Simulation summary

CuTiF$_6$ (Fm$\bar{3}$m); LDA; net magnetic moment μ 0.12 μB per atom
Mn$_2$FeIn (F$\bar{4}$3m); r²SCAN+rVV10 (remark: not the ground state); net magnetic moment μ 2.52 μB per atom
Fe5SiAs (P4/mmm); LDA; net magnetic moment μ 1.15 μB per atom
Sr2CrNbO6 (C2/m), at 4 GPa; WC (remark: not the ground state); net magnetic moment μ 0.30 μB per atom
RuCuBi$_2$O$_6$ (R3), at 6 GPa; LDA (remark: not the ground state); net magnetic moment μ 0.00 μB per atom
FrRuF$_6$ (R$\bar{3}$m); HSE03; net magnetic moment μ 0.38 μB per atom
CoPdAu$_2$In (P3m1); AM05 (remark: not the ground state); net magnetic moment μ 0.38 μB per atom
Rb2CuBr3Cl (Amm2), on the lattice of Rb2AgBr3Cl; LDA+SOC; net magnetic moment μ 0.12 μB per atom
LaRuCo$_2$ (C2/m); HSE12; net magnetic moment μ 1.08 μB per atom
MnTiF$_6$ (R$\bar{3}$), on the lattice of MnNiF6; BLYP; net magnetic moment μ 0.62 μB per atom
CaVO$_3$ (Cmcm); PBEsol+SOC; net magnetic moment μ 0.20 μB per atom
Pd$_2$FeAu (P4/mmm); PBEsol; net magnetic moment μ 0.90 μB per atom
V$_2$Zn$_5$Pt (C222); r2SCAN; net magnetic moment μ 0.52 μB per atom
WCo2 (Immm); WC; net magnetic moment μ 0.26 μB per atom
CrAg$_5$ (Cmmm); PBEsol; net magnetic moment μ 0.72 μB per atom
Mn$_2$Ge (P6$_3$/mmc), -1% biaxial strain in the (0001) plane; WC; net magnetic moment μ 1.72 μB per atom
Mg$_2$Co$_3$Ga (R$\bar{3}$m); PBEsol+SOC; net magnetic moment μ 0.63 μB per atom
SrIrRhO$_6$ (P312); MVS; net magnetic moment μ 0.23 μB per atom
PtNi$_5$ (P$\bar{6}$m2), on the lattice of CoNi5; revTPSS; net magnetic moment μ 0.59 μB per atom
Co$_3$Si (Pm$\bar{3}$m); r²SCAN+SOC; net magnetic moment μ 1.12 μB per atom
Mg$_3$Mn$_3$Se$_4$Te$_2$ (P3m1), +3% biaxial strain in the (0001) plane, other dimensions held; AM05+U (remark: not the ground state); net magnetic moment μ 1.25 μB per atom
Zr$_3$FeO (Pm$\bar{3}$m), on the lattice of Zr3TiO; BLYP; net magnetic moment μ 0.49 μB per atom
MgY$_2$Cu (P4mm), on the lattice of MgY2Ag; PBEsol (remark: doubtful: two programs disagree under PBEsol); net magnetic moment μ 0.20 μB per atom
Tb2O2S (P-3m1); PBEsol; net magnetic moment μ 2.40 μB per atom